First-principles data

r²SCAN predicts that Ba3Nb6Si4O26 (P-62m) has a formation energy of -3.10 eV/atom.
r²SCAN gives Y2PdGe6 (#12) a formation energy of -0.62 eV/atom.
r2SCAN+rVV10 predicts that HgCdTe2 (#84) has a formation energy of -0.27 eV/atom.
r²SCAN predicts that BaLaScOsSiO3 (#57) has a formation energy of -2.49 eV/atom.
PBEsol predicts that Rh3In2P (#213) has a formation energy of -0.48 eV/atom.
r²SCAN predicts that SnGeO4 (#14) has a formation energy of -1.80 eV/atom.
r²SCAN predicts that Ba2LaZr3AsO8 (#129) has a formation energy of -3.33 eV/atom.
r²SCAN gives Al3RhS6 (#146) a formation energy of -1.04 eV/atom.
r2SCAN+rVV10 gives KLiPt3Zn2Al3 (#129) a formation energy of -0.65 eV/atom.
r²SCAN predicts that Sm2Ge2O7 (Fd-3m) has a formation energy of -2.77 eV/atom.
r²SCAN gives Ir36Zn36B (P3m1) a formation energy of -0.20 eV/atom.
r2SCAN+rVV10 predicts that K9Hg5TlTe5 (#82) has a formation energy of -0.83 eV/atom.